Simulation summary

Crystal; Symmetry; System; Functional; Remark; Result
Cu₈BaP₄; P1̄, #2; (100) face, 15.1 Å slab; HISS; -; DOS near EF (about ±0.2 eV) 0.216 states/eV per atom
HgMgTe₂; C2/c, #15; As-for-Te substitution (As(Te)), 1 out of 16; r2SCAN meta-GGA; doubtful: the cells may differ in a second way, such as a distortion that only some of them made, so their differences needn't come from the stated change; "average distance from the dopant site to its 3 nearest neighbors 2.574 angstrom; relative change in mean atomic volume 2.209 %"
Ag₃Au₂Pd₂; C2/m, #12; (110) face, 11.0 Å slab; optB88-vdW; -; vacuum work function 5.12 eV
TiBaO₃; P2₁/m, #11; (001) face, 18.9 Å slab; PET-OMat-S (machine-learned potential); -; surface energy 0.32 J/m2